Simulation summary

Calculations on Ti(NMe2)4 adsorbed on fluorinated β-Ga2O3(010), with 2.9 terminal F and 8.7 bridging F per nm² (molecular adsorption, coverage 0.73 nm⁻²) with RPBE-D3//r²SCAN+rVV10 (remark: not checked against measurements; the surface is metastable, as it has a lower form) yield an adsorption energy (negative if bound) of -2.85 eV.
Calculations on Sc(MeCp)3 adsorbed on Al/Sc-terminated Al3Sc(111) precovered with 2.5 CH3CH(CH2)CH3 per nm² (supercell area of 2.03 nm²) with RPBE//rev-vdW-DF2 (remark: the same calculation in rev-vdW-DF2 missed its lab check on clean surfaces) yield an adsorption energy E_ads (negative = bound) of 0.61 eV and a ΔΔE_ads vs. clean surface (positive = weaker binding) of 0.74 eV.
Calculations on CF3CHO adsorbed on Ir(111) precovered with 3.9 N per nm² (1.03 nm² cell) with rev-vdW-DF2 (remark: this method missed its lab check on clean surfaces) yield an adsorption energy E_ads (negative = bound) of -0.77 eV and a ΔΔE_ads vs. clean surface (positive = weaker binding) of 0.36 eV.
Calculations on Mo(CH2CHCHCH2)3* on CH2CHCHCH2-precovered Mo(110), 1.7 CH2CHCHCH2 nm⁻² (supercell area of 1.75 nm²) with RPBE//rev-vdW-DF2 (remark: the same calculation in rev-vdW-DF2 missed its lab check on clean surfaces) yield an adsorption energy E_ads (negative = bound) of -0.07 eV.
Calculations on Al(CH3)I2 at Al-terminated ZrAl3(110) (D0₂₃ phase) with optB88-vdW//rev-vdW-DF2 (remark: the same calculation in rev-vdW-DF2 missed its lab check; some starts fell apart, so it may be short-lived) yield an adsorption energy E_ads (negative = bound) of -1.98 eV and an E_form using solid Al and CH4, HI and H2 gases as references of -3.49 eV.
Calculations on (benzene)(1,3-cyclohexadiene)ruthenium adsorbed on bare Ru(0001) (molecular adsorption, coverage 0.99 nm⁻²) with rev-vdW-DF2 (remark: the same calculation in r2SCAN+rVV10 missed its lab check; partly dissociated, with a bond stretched by over 18%) yield an adsorption energy (negative if bound) of -3.43 eV.
With ωB97M-V//r²SCAN+rVV10, we obtain for HNMe2 adsorbed on α-cristobalite SiO2(101) with 4.9 Si-H per nm² (coverage 0.61 per nm², intact) (remark: not checked against measurements) an adsorption energy (negative if bound) of -0.44 eV.
Calculations on NbCl5 adsorbed on Si-terminated NbSi2(10-12) precovered with 9.8 H per nm² (supercell area of 1.53 nm²) with r²SCAN+rVV10//rev-vdW-DF2 (remark: the same calculation in rev-vdW-DF2 missed its lab check on clean surfaces; the surface itself rearranges; the layer rearranges into a higher form than its reference, and a lower one may exist) yield an adsorption energy E_ads (negative = bound) of -1.37 eV.
With optB88-vdW//rev-vdW-DF2, we obtain for AlH(CH3)2 adsorbed on Al/Ni-terminated NiAl(110) precovered with 3.7 (Cp) per nm² (1.64 nm² cell) (remark: the same calculation in rev-vdW-DF2 missed its lab check on clean surfaces; the layer rearranges into a higher form than its reference, and a lower one may exist) an adsorption energy E_ads (negative = bound) of -1.34 eV.
Calculations on HCl adsorbed on Si-terminated Mo3Si(110) precovered with 8.9 Cl per nm² (1.35 nm² cell) with RPBE//rev-vdW-DF2 (remark: the same calculation in rev-vdW-DF2 missed its lab check on clean surfaces) yield an adsorption energy E_ads (negative = bound) of 0.00 eV and a ΔΔE_ads vs. clean surface (positive = weaker binding) of -0.12 eV.
Calculations on Zr(NMe2)4 adsorbed on bare β-Si3N4(0001) (molecular adsorption, coverage 0.67 nm⁻²) with r²SCAN+rVV10 (remark: not checked against measurements; partly dissociated, with a bond stretched by over 18%; the surface is metastable, as it has a lower form) yield an adsorption energy (negative if bound) of -8.83 eV.
With RPBE-D3//r²SCAN+rVV10, we obtain for SiF4 on GaN(0001) where each top Ga atom carries either OH (three in four) or H2O (one in four) (molecular adsorption, coverage 0.95 nm⁻²) (remark: not checked against measurements; the slab has an unscreened polarization field; the surface is metastable, as it has a lower form; a bond of the surface opens) an adsorption energy (negative if bound) of -0.51 eV.
With r²SCAN+rVV10, we obtain for CF2 on NH2/H-terminated AlN(10-10), one NH2 per top Al and one H per top N (molecular adsorption, coverage 1.08 nm⁻²) (remark: not checked against measurements; at best metastable, as a reacted form is lower in r2SCAN+rVV10) an adsorption energy (negative if bound) of -1.20 eV.
With rev-vdW-DF2, we obtain for atomic I adsorbed on Al-terminated θ-CuAl2(001) precovered with 6.8 I per nm² (supercell area of 1.46 nm²) (remark: this method missed its lab check on clean surfaces; the surface itself rearranges) an adsorption energy E_ads (negative = bound) of -1.52 eV and a ΔΔE_ads vs. clean surface (positive = weaker binding) of 1.32 eV.
With optB88-vdW//rev-vdW-DF2, we obtain for the SiHCl3 adsorbate on the silicon-terminated (111) face of CoSi2 already covered by 16.1 additional silicon atoms per square nanometer (supercell area of 1.12 nm²) (remark: the same calculation in rev-vdW-DF2 missed its lab check on clean surfaces) an adsorption energy E_ads (negative = bound) of -0.46 eV and a ΔΔE_ads vs. clean surface (positive = weaker binding) of 0.03 eV.
With r²SCAN+rVV10//rev-vdW-DF2, we obtain for AlH(CH3)2 adsorbed on the mixed aluminum/cobalt-terminated (110) face of CoAl already carrying 14.3 aluminum adatoms per square nanometer (supercell area of 0.91 nm²) (remark: the same calculation in rev-vdW-DF2 missed its lab check on clean surfaces; it may split as it lands; the slab's lower magnetic state isn't used) an adsorption energy E_ads (negative = bound) of -1.93 eV.
Calculations on HCHO adsorbed on Rh(111) precovered with 1.3 hfac per nm² (1.57 nm² cell, hfac: hexafluoroacetylacetonate) with rev-vdW-DF2 (remark: this method missed its lab check on clean surfaces) yield an adsorption energy E_ads (negative = bound) of -1.21 eV.
With rev-vdW-DF2, we obtain for Ru(EtCp)2 adsorbed on Al-terminated RuAl(100) precovered with 2.5 CH3 per nm² (supercell area of 1.61 nm²) (remark: this method missed its lab check on clean surfaces) an adsorption energy E_ads (negative = bound) of -1.06 eV and a ΔΔE_ads vs. clean surface (positive = weaker binding) of -0.32 eV.
Calculations on AlCl3 adsorbed on Al/Ir-terminated IrAl(110) precovered with 9.8 F per nm² (1.02 nm² cell) with RPBE//rev-vdW-DF2 (remark: the same calculation in rev-vdW-DF2 missed its lab check on clean surfaces; the surface itself rearranges; the layer rearranges into a lower form than its reference; an adsorbed state may be short-lived; it may split as it lands; the layer has a lower arrangement that the search missed; the search may have missed a lower arrangement of the layer; may include a further rebuilding of the surface) yield an adsorption energy E_ads (negative = bound) of -0.84 eV.
Calculations on SiH2I2 adsorbed on Si-terminated tetragonal WSi2(112) precovered with 6.4 Br per nm² (1.24 nm² cell) with RPBE//rev-vdW-DF2 (remark: the same calculation in rev-vdW-DF2 missed its lab check on clean surfaces; the surface itself rearranges; the layer has a lower arrangement that the search missed) yield an adsorption energy E_ads (negative = bound) of 0.27 eV and a ΔΔE_ads vs. clean surface (positive = weaker binding) of 0.09 eV.
Calculations on CH2CHNCH2 on the Al-terminated (10-11) surface of Ni2Al3 with r²SCAN+rVV10//rev-vdW-DF2 (remark: the same calculation in rev-vdW-DF2 missed its lab check) yield an adsorption energy E_ads (negative = bound) of -3.48 eV and a reaction energy to form it from the gases CH4, NH3 and H2 of 2.16 eV.
With HSE06-D3//r²SCAN+rVV10, we obtain for SiH2(NEt2)2 adsorbed on a free monolayer of WS2 (molecular adsorption, coverage 0.72 nm⁻²) (remark: not checked against measurements) an adsorption energy (negative if bound) of -1.01 eV.
With rev-vdW-DF2//r²SCAN+rVV10, we obtain for Ti(OiPr)4 adsorbed on chlorinated monoclinic HfO2(-111), with 2.3 terminal Cl and 6.9 bridging Cl per nm² (coverage 0.57 per nm², intact) (remark: not checked against measurements) an adsorption energy (negative if bound) of -0.85 eV.
Calculations on NH2 on a free-standing MoSe2 monolayer (molecular adsorption, coverage 0.66 nm⁻²) with r²SCAN+rVV10 (remark: not checked against measurements) yield an adsorption energy (negative if bound) of -0.21 eV.